Computed values

With BLYP, we obtain for a neutral La vacancy (site 3 of 3) in La5Ir2O12 (C2/m) (38-atom cell, from the pure elements) (remark: doubtful: it includes the strain energy of another functional's geometry) a defect formation energy of 10.83 eV. With r2SCAN+D3(BJ), we obtain for the Pt_Al defect (site 2 of 2) in D022 TaAl3 (substitution level 1/27) a density of states within about 0.4 eV of the Fermi level of 0.258 states/eV per atom. With PBEsol, we obtain for the neutral Vac_Ti defect in cubic Ti2C (Ti-rich case, periodic cell with 24 atoms) a defect formation energy of 5.22 eV. With HSE06+D3(BJ), we obtain for a sheet of Ti2VSe6 (C2/m) (2 layers) a density of states within about 0.2 eV of the Fermi level of 0.150 states/eV per atom, a spin polarisation near the Fermi level of 24.43 % and a largest spin moment on one atom of 1.723 μB. With SCAN+rVV10, we obtain for a neutral Mn vacancy in Rb2MnCl5Br (I4mm) (36-atom cell) a net spin moment of the cell of 9 μB and a largest spin moment on one atom of 3.035 μB. With r2SCAN+D3(BJ), we obtain for the Ag_Pt defect in sudovikovite (PtSe2) (substitution level 1/9) a substitution energy of 1.61 eV. With MACE-MPA-0 (machine-learned potential), we obtain for the monoclinic Ni-Cu compound Ni8Cu3 (100) surface (C2/m) (3.8 Å thick film) a surface energy of 2.27 J/m2. Calculations on a two-dimensional structure of monoclinic zirconium tin telluride (ZrSnTe4) (P2/m) (2 layers thick) with r2SCAN+D3(BJ) (remark: doubtful: the cells may differ in a second way, such as a distortion that only some of them made, so their differences needn't come from the stated change) yield a density of states within about 0.2 eV of the Fermi level of 0.259 states/eV per atom. With rVV10, we obtain for a two-dimensional structure of triclinic indium telluride (In2Te3) (P1) (1-layer) a calculated smallest direct gap of 0.677 eV. When bulk In2Te3 (F-43m) is measured, the smallest direct gap is 1.14 eV (298 K). With PBEsol, we obtain for the Ti_Zr defect (site 3 of 3) in triclinic Hf2Zr6CN7 (P-1) (substitution level 1/12) a density of states within about 0.4 eV of the Fermi level of 0.318 states/eV per atom. Calculations on monoclinic Nb6CP2 (C2/m) with SevenNet-l3i5 (machine-learned potential) yield a lowest optical phonon at the zone centre (negative if imaginary) of 94.41 cm⁻¹. With SevenNet-0 (machine-learned potential), we obtain for the (11-20) surface plane of trigonal copper zinc telluride (CuZnTe2) (P3m1) (6.2 Å thick film) a surface energy of 0.21 J/m2. With BEEF-vdW, we obtain for the monoclinic Ag-Cu compound Ag7Cu2 (100) surface (C2/m) (13.0 Å thick film) a density of states within about 0.2 eV of the Fermi level of 0.295 states/eV per atom. With HSE06, we obtain for orthorhombic KTlCdSiS4 (I222) (remark: doubtful) a mean electron mass of 0.88 m_e. Calculations on the As_S defect in cubic Cu3SbS4 (P-43m) (dopant: As, 25%) with r2SCAN yield a density of states within about 0.4 eV of the Fermi level of 0.416 states/eV per atom. With HSEsol, we obtain for the Zn_Cu defect in orthorhombic Cu2GeS3 (Imm2) (substitution level 1/10) a density of states within about 0.4 eV of the Fermi level of 0.089 states/eV per atom.